First-principles data

compound, symmetry, system, expt., method, remark, heat of formation [eV per atom]
Ag2Cu2PF, P4mm, -, -, DFT-LDA, -, -0.24
hexagonal Pb2Zr2P3Cl3, P-6m2, -, -, PET-MAD-S 1.6 (machine-learned potential), -, -0.82
monoclinic NiInSn, Cm, -, -, DFT (PBEsol), -, -0.10
monoclinic Pb3Pt2S4Se, Cm, -, -, DFT (PBEsol), -, -0.35
triclinic YSc2AlN4, P1, "P1-ordered, unlike-pair fraction 50%", -, PET-OMAD-S (machine-learned potential), -, -1.72
RhNiAl2, P4/mmm, -, -, DFT (PBE), -, -0.85
orthorhombic Cd2HgTe3, Imm2, -, -, DFT (PBE), -, -0.36
tetragonal Pb2SSe, P4/nmm, -, -, rVV10, -, -0.63
cubic ZrO2, Fm-3m, -, ZrO2 (phase not stated): formation enthalpy -259 kcal/mol (298 K), SevenNet-0+D3(BJ) (machine-learned potential), -, -3.39
h-ScN, P6_3/mmc, -, "ScN (Fm-3m): formation enthalpy -284.5 kJ/mol (single crystal, 298 K)", PET-MAD-S 1.6 (machine-learned potential), -, -2.10
orthorhombic CdIn, Cmmm, -, -, DFT (PBE), -, 0.03
tetragonal WSnS4, I-4, -, -, DFT (PBE), -, -0.34
Ge3SeTe2, C2/m, -, -, SCAN, -, -0.07
Na2Br3, R-3c, -, -, PET-OMat-S (machine-learned potential), doubtful: it relaxed to a cell whose proportions differ from the given one's by over 8%, -1.19
orthorhombic YSc2In2N5, Amm2, -, -, PET-OMAD-S (machine-learned potential), -, -1.08
In6GaAlN8, P3m1, -, -, PBE+D3(BJ), doubtful: it includes the strain energy of another functional's geometry, -0.19